Calculated properties

tetragonal Hf-Rh compound Hf$_{2}$Rh (#140); DFT-PBEsol; mean atomic volume 19.0 Å^3/atom
orthorhombic MgCuPBr (#25); DFT-PBE; E$_{f}$ -0.44 eV per atom
tetragonal BaFe$_{2}$PSb (#107), constrained to the BaFe$_{2}$PAs lattice; MS2; computed band gap E$_{g}$ 0.00 eV
orthorhombic GaAl$_{2}$PAs$_{2}$ (#44); PET-OMAD-S (machine-learned potential); E$_{f}$ -0.42 eV per atom